Computed values

| compound | case | functional | result |
|---|---|---|---|
| Al-terminated RuAl(100) slab with Ga substituted at one Al site 2.8 Å below the surface | - | rev-vdW-DF2 | height of the gallium atom over the uppermost atoms of the pristine surface -2.80 Å; Δr(Ga) relative to the lattice site 0.01 Å; minimum Ga–Ru interatomic distance 2.58 Å; minimum Ga–Al interatomic distance 2.83 Å; atoms-in-molecules (AIM) charge of gallium 0.40 e; maximum relaxation distance of any host atom 0.02 Å |
| substitutional Ga at the Zr site 1.1 Å below the Si-terminated ZrSi₂(021) surface | axes c < a < b, Ga relaxes off the site | rev-vdW-DF2 | height of the gallium atom over the uppermost atoms of the pristine surface 0.09 Å; Δr(Ga) relative to the lattice site 1.20 Å; minimum Ga–Si interatomic distance 2.48 Å; atoms-in-molecules (AIM) charge of gallium 0.31 e; maximum relaxation distance of any host atom 0.24 Å |